Simulation summary

When the point defect Cd_Si in β-Si3N4 (N↑ − N↓ equivalent to 1 μB at q = -1 and 0 μB at q = -2) is calculated with HSE06 + one-dimensional multiphonon theory (remark: from an extrapolated curve; such values missed their lab check badly, and real capture can be far faster), the direct multiphonon-emission cross section for valence-band hole capture at 300 K, q = -2 is 1.2e-14 cm², the direct multiphonon-emission cross section for valence-band hole capture at 150 K, q = -2 is 1.8e-14 cm², the direct multiphonon-emission cross section for valence-band hole capture at 450 K, q = -2 is 1.1e-14 cm², the C_p (300 K, direct multiphonon capture, defect charge q = -2 before capture) is 1.3e-07 cm³/s and the E_a(σ_p) near 300 K, q = -2 before capture is -0.01 eV.

When a Ga atom (bonded to 4 O; 3.54 Å from the defect) at an O vacancy holding one H (charge -1; as H on metal; the missing O was bonded to 1 In, 1 Ga and 2 Zn; nearest metals Zn at 1.8 Å, In at 2.0 Å, Ga at 2.2 Å, Zn at 2.3 Å and In at 3.4 Å) in a-InGaZnO4 (cooling rate 270 K/ps) is calculated with HSE06 on r2SCAN geometries (remark: such values missed their lab check; a learned potential made the glass; it may ionize in a larger cell; metals trap two of the electrons, and in HSE06 such forms are almost never as stable as charge +1; includes a lasting rearrangement of the glass), the gallium-71 quadrupolar coupling C_Q is -24.2 MHz.